DFT results

When the P6₃mc phase of ZnO with 1.39% of its zinc atoms replaced by arsenic (5.9×10²⁰ cm⁻³) (periodic array of neutral dopants, at the undoped r2SCAN lattice, site symmetry m, no spin-orbit coupling) is calculated with r2SCAN (remark: not checked against measurements; another form is close in energy, and other methods may prefer it), the Fermi level above the conduction band edge (undoped host with as many electrons in rigid bands) is 0.869 eV and the density of states at the Fermi level (undoped host with as many electrons in rigid bands) is 1.4e+21 per eV per cm³.
We ran TASK on r2SCAN geometries on heavily cerium-doped ZnO (P63mc, 2.78% of the zinc replaced, 1.2×10²¹ dopant atoms/cm³) (periodic array of neutral dopants, at the undoped r2SCAN lattice, site symmetry m, no spin-orbit coupling) (remark: not checked against measurements; another form is close in energy, and other methods may prefer it) and found that its Fermi level above the conduction band edge (undoped host with as many electrons in jellium) is 1.150 eV.
When InGaZnO4 (R3m) with [Si_Ga] = 4.9×10²⁰ cm⁻³ (4% of all Ga sites) (crystal with Ga and Zn in separate layers, periodic array of neutral dopants, at the undoped r2SCAN lattice, no spin-orbit coupling) is calculated with TASK on r2SCAN geometries (remark: not checked against measurements), the Fermi level above the conduction band edge (undoped host with as many electrons in rigid bands) is 0.714 eV and the density of states at the Fermi level (undoped host with as many electrons in rigid bands) is 1.2e+21 per eV per cm³.
When As-substituted Si3Ge (P-4m2, 1.04% of Si atoms replaced, dopant density 3.8×10²⁰ cm⁻³) (ordered alloy, periodic array of neutral dopants, site beside 2 Si and 2 Ge, at the undoped r2SCAN lattice, site symmetry mm2, no spin-orbit coupling) is calculated with HSE06 on r2SCAN geometries (remark: not checked against measurements; another form is close in energy, and other methods may prefer it; the sampled k-points may miss some valleys), the Fermi level above the conduction band edge (undoped host with as many electrons in jellium) is 0.301 eV.
When the P6₃mc phase of ZnO with 2.08% of its zinc atoms replaced by germanium (8.8×10²⁰ cm⁻³) (periodic array of neutral dopants, at the undoped r2SCAN lattice, site symmetry 3m, no spin-orbit coupling) is calculated with HSE06 on r2SCAN geometries (remark: not checked against measurements), the Fermi level above the conduction band edge (undoped host with as many electrons in jellium) is 1.507 eV.
We ran r2SCAN on diamond (space group Fd-3m) doped with 1.56 at.% substitutional antimony on carbon sites (2.8×10²¹ atoms/cm³) (periodic array of neutral dopants, at the undoped r2SCAN lattice, no spin-orbit coupling) (remark: not checked against measurements) and found that its Fermi level above the conduction band edge (undoped host with as many electrons in rigid bands) is 0.421 eV and its density of states at the Fermi level (undoped host with as many electrons in rigid bands) is 1.1e+22 per eV per cm³.
We ran r2SCAN on MgZnO2 (Pmc21) with 12.5% of the Zn sites occupied by In (2.6×10²¹ cm⁻³) (ordered alloy, periodic array of neutral dopants, at the undoped r2SCAN lattice, no spin-orbit coupling) (remark: not checked against measurements) and found that its Fermi level above the conduction band edge (undoped host with as many electrons in jellium) is 1.576 eV.
We ran HSE06 on r2SCAN geometries on P-substituted InGaZnO4 (R3m, 11.1% of the Ga sublattice, 1.4×10²¹ cm⁻³) (crystal with Ga and Zn in separate layers, periodic array of neutral dopants, at the undoped r2SCAN lattice, site symmetry m, no spin-orbit coupling) (remark: not checked against measurements; another form is close in energy, and other methods may prefer it) and found that its Fermi level above the conduction band edge is 1.983 eV.
We ran r2SCAN on rutile GeO2 (P42/mnm) with F on 3.12% of the O sites (2.2×10²¹ cm⁻³) (periodic array of neutral dopants, at the undoped r2SCAN lattice, no spin-orbit coupling) (remark: not checked against measurements) and found that its Fermi level above the conduction band edge (undoped host with as many electrons in jellium) is 1.572 eV.
When P-3m1 HfS2 doped with 1.7×10^21 cm^-3 Cl on S sites (5.56% substitution) (bulk layered crystal, periodic array of neutral dopants, at the undoped r2SCAN+rVV10 lattice, no spin-orbit coupling) is calculated with LAK on r2SCAN+rVV10 geometries (remark: not checked against measurements), the Fermi level above the conduction band edge (undoped host with as many electrons in jellium) is 0.179 eV.